DFT results

Formula & Symmetry & System & expt. & Theory & Remark & Result \\
\hline
trigonal HfZrTiN3 & P3m1 & biaxial ε∥ = +1.6%, (0001) plane & - & MACE-MPA-0 (machine-learned potential) & - & energy relative to the unstrained structure 7.867 meV atom⁻¹; ⟨σ∥⟩ (tension positive) 6.943 GPa \\
rhombohedral InGa3P4 & R3m & biaxial ε∥ = +1.6%, (11-20) plane & - & GFN1-xTB (tight binding) & - & energy relative to the unstrained structure 5.184 meV atom⁻¹; ⟨σ∥⟩ (tension positive) 2.208 GPa \\
alpha-quartz silica & - & at a pressure of 3 GPa & - & LDA & doubtful & mh* (harmonic average over directions) 3.236 m_e \\
monoclinic HfSnSi2O8 & P2 & biaxial ε∥ = -1%, (010) plane & - & LDA & - & computed smallest direct gap 3.274 eV \\
Tl3TaSe4 & I-43m & - & - & PBE & doubtful & mh* (harmonic average over directions) 1.044 m_e \\
cubic Fe7Pt & Im-3m & using the Fe7Co cell parameters & - & LDA & doubtful & magnetization M 1.8 μB per atom \\
trigonal SnGe2SeTe2 & P3m1 & - & - & LDA & - & volume 25 Å^3/atom \\
cubic Er3Tb5Co2Pb2 & F-43m & - & - & PBE & - & volume 26 Å^3/atom \\
monoclinic SiSn & Cm & biaxial ε∥ = +1.5%, (001) plane & - & r²SCAN & - & energy relative to the unstrained structure 4.614 meV atom⁻¹; ⟨σ∥⟩ (tension positive) 1.799 GPa \\
Li4SiO4 & Cmcm & on the lattice of Li4GeO4 & - & vdW-DF-cx & - & average electron effective mass 0.58 m_e \\
cubic Ag3Sb & Pm-3m & at a pressure of 10 GPa & Ag3Sb (dyscrasite, Pmm2) at ambient pressure: density 9.76 g/cm³ (calculated from X-ray cell) & PBEsol & - & unit cell dimension a 4.095 Å; crystallographic density Dx 10.77 g/cm3; nearest-neighbor distance averaged over all atoms 2.895 Å; minimum first-shell coordination distance d_min of Sb 2.895 Å; maximum first-shell Sb–neighbour separation r_max 2.895 Å; volume change -7.638 % \\
orthorhombic Cr3Fe3Sn2 & Amm2 & - & - & PBEsol & - & unit cell dimension a 4.232 Å; lattice parameter b 5.374 Å; lattice constant c 9.487 Å; crystallographic density Dx 8.636 g/cm3; nearest-neighbor distance averaged over all atoms 2.433 Å \\
trigonal Pt2NiCu3 & P-3m1 & - & - & PBE & - & volume 13 Å^3/atom \\
ThGeO4 & I41/a & +1.5% biaxial strain in the (001) plane & - & LDA & doubtful & mh* (harmonic average over directions) 1.729 m_e \\
In5BN6 & P31m & - & - & PBE0@PBE & - & computed VBM–CBM gap 1.8 eV \\
AgCu2Sn & P-6m2 & - & - & PBEsol & - & DOS within ~0.2 eV of EF 0.351 states/eV per atom; average Fermi velocity 8.756 10⁵ m/s; isotropically averaged Drude plasma energy 7.809 eV; free-carrier plasma energy in the ab plane 7.914 eV; intraband plasma energy for polarisation parallel to the c axis 7.596 eV; ρ × λ (directional average) 8.807 10⁻¹⁶ Ω m² \\
W2S3Se & - & sheet & - & PBEsol & doubtful & electron affinity χ 3.5 eV \\
cubic BaCaTi2O6 & Fm-3m & - & - & rigid-ion Morse (force field) & - & volume 12 Å^3/atom \\
KLaTi2O6 & P4/mmm & on the lattice of KLaHf2O6 & - & r²SCAN & doubtful & mh* (harmonic average over directions) 1.561 m_e \\
CoCu2 & I4/mmm & +3.6% shear strain between [001] and [100] & - & PBEsol & - & nearest-neighbor distance averaged over all atoms 2.452 Å; minimum first-shell coordination distance d_min of Co 2.452 Å; maximum first-shell Co–neighbour separation r_max 2.544 Å \\
Ga3AlAs4 & P3m1 & at 1 GPa & - & LDA & - & average electron effective mass 0.07 m_e \\
cubic Hg2Pb & Fd-3m & - & - & PBE & doubtful: the k-mesh, or the interpolation on it, may be too coarse & DOS within ~0.2 eV of EF 0.568 states/eV per atom \\
MgO (magnesium oxide) & - & biaxial ε∥ = +2.4%, (001) plane & unstrained MgO (Fm-3m): band gap 7.8 eV (direct) & GW (G0W0 from PBEsol) & - & computed VBM–CBM gap 6.5 eV \\
orthorhombic Ta5MoN6 & Pmm2 & - & - & PBEsol & - & computed VBM–CBM gap 0.0 eV \\
rhombohedral SnGe2Si2 & R3m & - & - & PET-OMAD-S (machine-learned potential) & - & volume 24 Å^3/atom \\
cubic Ba2ZrTiO6 & Fm-3m & [110] axis strained uniaxially by -1% & - & LDA & - & energy relative to the unstrained structure 1.196 meV atom⁻¹; uniaxial stress (+ tensile, − compressive) -2.792 GPa \\
WMoSe4 & - & 2D sheet & - & revPBE & - & electron affinity χ 3.7 eV \\
tetragonal Mg2CdSn2S5 & I4/mmm & - & - & PET-OMat-S (machine-learned potential) & - & K0 54 GPa \\
hexagonal CaAgAs & P-62m & biaxial ε∥ = +1.6%, (0001) plane & - & PBE & - & lattice strain Δd/d0 of the (0001) planes -1.088 % \\
orthorhombic CaCd2S3 & Cmmm & - & - & PET-MAD-S 1.6 (machine-learned potential) & - & heat of formation -1.0 eV atom⁻¹ \\
monoclinic Ir2Pt2GeSi3 & Pm & biaxial ε∥ = +1%, (001) plane & - & PBE & - & computed VBM–CBM gap 0.0 eV \\
rhombohedral Mn2CoNiP2 & R3m & at a pressure of 6 GPa & - & PBEsol & - & volume 12 Å^3/atom \\